First-principles data

- ordered Hf0.5Zr0.25Ti0.25O2 (Pm, No. 6), +3% (001) biaxial strain: PBEsol calculated smallest direct gap 3.005 eV